Simulation summary

baddeleyite (zirconium(IV) oxide), Si atom occupying a Zr lattice site, charge -1, spin 1/2, about C1 symmetry, nucleus: Si with 3 O at 1.66 to 1.69 Å, part of the defect and with the most spin / HSE06 hybrid DFT (remark: the isotropic part lacks core polarization) / isotropic ²⁹Si hyperfine coupling a -1640 MHz / axial ²⁹Si hyperfine coupling b (A∥ = a + 2b) -60.3 MHz
3C-carborundum (F-43m, no. 216), Li atom occupying a Si lattice site, neutral defect with 3 unpaired electrons, concentration 1 × 10²⁰ cm⁻³ / r²SCAN + T-matrix and Boltzmann transport (remark: this method missed its lab check; leaves out scattering by the defect's spin or reorientation; may not be converged in the phonon mesh; the change in the bonds probably reaches beyond the atoms calculated) / lattice thermal conductivity at 300 K (free paths limited by boundaries to 20 nm) 28.4 W/(m K) / lattice thermal conductivity at 300 K (free paths limited by boundaries to 100 nm) 60.0 W/(m K) / lattice thermal conductivity at 300 K (free paths limited by boundaries to 1000 nm) 107 W/(m K)